{"formula": "beta-gallium oxide", "sg": "C2/m, monoclinic", "case": "magnesium-germanium pair (Mg(Ga)–Ge(Ga)), charge +1, spin 1/2, on the Ga site with 4 O at a mean 1.84 Å and the Ga site with 6 O at a mean 2.00 Å, about C1 symmetry, nucleus: Ga with 4 O at 1.82 to 1.90 Å, 1.9 Å from the atom with the most spin, the higher in isotropic coupling's size of 2 such", "xc": "hybrid DFT (HSE06)", "⁶⁹Ga quadrupole coupling constant [MHz]": 29.1, "quadrupolar asymmetry parameter ηQ": 0.71, "spin density integrated over the atom's Voronoi cell [electrons]": -0.005, "l = 0 projected spin population in the atom's PAW sphere [electrons]": -0.003, "p-projected spin magnetization within the atom's PAW sphere [electrons]": -0.007, "d contribution to the site's PAW-sphere spin magnetisation [electrons]": 0.003}
{"formula": "wurtzite gallium nitride", "sg": "P6₃mc, hexagonal", "case": "zinc-magnesium pair (Zn(Ga)–Mg(Ga)), charge -1, spin 1/2, about C1 symmetry, nucleus: Ga with 4 N at 1.93 to 1.95 Å, 3.64 Å from the atom with the most spin", "xc": "DD-PBE0 on HSE06 geometries", "⁶⁹Ga quadrupole coupling constant [MHz]": -5.27, "spin density integrated over the atom's Voronoi cell [electrons]": -0.002}